When diffusion of Ir along the coincidence interface between Rh(111) and Ti-terminated TiN(111) (commensurate 16:13 interface supercell, rotated 13.9°, TiN strained -0.4%/-0.4%) is calculated with r2SCAN (remark: this method missed its lab check; an idealized interface; metastable, as the host can rebuild around the defect), the energy of substitutional Ir paired with an Rh-site vacancy, relative to the lowest-energy Ir state there is 1.40 eV.